When the band of the bend of OH bonded to Si (the lower in wavenumber of 2 such; one mode per cell) at the reacting site after the step O-H* + O-SiMe2(NMe2)* → (O)2SiMe2* + HNMe2 (earlier: SiMe2(NMe2)2 binds at O-H and loses NMe2 as HNMe2) on amorphous SiO2 with 4.1 OH per nm² (1.5 nm² cell) is calculated with DFT (PBEsol) (remark: not checked against measurements; one small patch, and a learned potential made the glass; the product may have lower forms), the infrared intensity (per cell, field normal to the surface) is 63 km/mol.